Formula & Symmetry & System & Theory & Remark & Overall energy of reaction per atom etched [eV] \\
\hline
α-AlF3(01-12) at its sixfold site & - & reaction Al* + 3 F* + PEt3(g) → Al vacancy + AlF3(PEt3)(g) at a top Al atom (originally bonded to 6 F), 1.92 nm² cell & RPBE//r2SCAN+rVV10 & not checked against measurements & 1.96 \\
surface-fluorinated β-Ga₂O₃(010), 11.6 F nm⁻² & - & reaction Ga* + 3 F* + en(g) → Ga vacancy + GaF3(en)(g) (en = ethylenediamine) at a top Ga atom (originally bonded to 3 F and 2 O), surface unit cell of 1.37 nm² & rev-vdW-DF2//r2SCAN+rVV10 & not checked against measurements; the surface is metastable, as it has a lower form & 2.08 \\
HfF₄(1̄11) surface & - & reaction Hf* + 4 F* + 2 Al(CH3)3(g) → Hf vacancy + HfF2(CH3)2(g) + 2 AlF(CH3)2(g) at a top Hf atom (originally bonded to 6 F), surface unit cell of 1.78 nm² & ωB97M-V//r2SCAN+rVV10 & r2SCAN+rVV10 missed its lab check on which materials etch & 3.28 \\
SnF₄ (bulk) & I4/mmm & etch reaction SnF4(s) + 3 CF3COOH(g) → SnF(CF3COO)3(g) + 3 HF(g) & HSE06-D3(BJ)//r2SCAN+rVV10 & only r2SCAN+rVV10 has a lab check's verdict & 1.56 \\
CaF₂(111) surface & - & reaction Ca* + 2 F* + 2 CH3OH(g) → Ca vacancy + Ca(OCH3)2(g) + 2 HF(g) at a top Ca atom (originally bonded to 7 F), surface unit cell of 1.52 nm² & rev-vdW-DF2//r2SCAN+rVV10 & r2SCAN+rVV10 missed its lab check on which materials etch & 7.22 \\
fluorinated (1̄11) facet of m-ZrO₂ carrying 18.0 F per square nanometre & - & reaction Zr* + 4 F* + iPrOH(g) → Zr vacancy + ZrF3(OiPr)(g) + HF(g) at a top Zr atom (originally bonded to 6 F; already out on the surface, 6.4 Å from its lattice site), 1.33 nm² supercell with the surface rebuilt & HSE06-D3(BJ)//r2SCAN+rVV10 & r2SCAN+rVV10 missed its lab check on which materials etch; the surface has many rebuilt forms, and lower ones may exist; the surface is metastable, as it has a lower form & 2.74 \\
adatom on Co(0001) & - & reaction Co* + 2 Hhfac(g) → Co(hfac)2(g) + H2(g) at the added Co atom (originally bonded to 3 Co), surface unit cell of 1.31 nm² & RPBE//r2SCAN+rVV10 & not checked against measurements; another spin state is close in energy & -0.23 \\
Y₂O₃ (bulk) & Ia-3 & etch reaction 1/2 Y2O3(s) + 3 HCl(g) + 2 PMe3(g) → YCl3(PMe3)2(g) + 1.5 H2O(g) & RPBE//r2SCAN+rVV10 & only r2SCAN+rVV10 has a lab check's verdict & -1.59 \\
β-PbF2(111) & - & reaction Pb* + 2 F* + 2 Al(CH3)3(g) → Pb vacancy + Pb(CH3)2(g) + 2 AlF(CH3)2(g) at a top Pb atom (originally bonded to 7 F), 1.35 nm² cell & HSE06-D3(BJ)//r2SCAN+rVV10 & r2SCAN+rVV10 missed its lab check on which materials etch; may include a rearrangement of the surface; the vacancy's form may be peculiar to r2SCAN+rVV10 & 1.92 \\
β-ZrF₄ (100) surface & - & reaction Zr* + 4 F* + 2 NMe3(g) → Zr vacancy + ZrF4(NMe3)2(g) at a top Zr atom (originally bonded to 6 F), surface unit cell of 1.54 nm² & rev-vdW-DF2//r2SCAN+rVV10 & not checked against measurements & 0.69 \\
LaCl₃ (bulk) & P63/m & etch reaction LaCl3(s) + 2 Hacnac(g) → LaCl(acnac)2(g) + 2 HCl(g) (acnac = 4-iminopent-2-en-2-olate) & r2SCAN+rVV10 & - & 3.42 \\
bulk Fe & Im-3m & etch reaction Fe(s) + 2 Hhfac(g) → Fe(hfac)2(g) + H2(g) & r2SCAN+rVV10 & - & -0.36 \\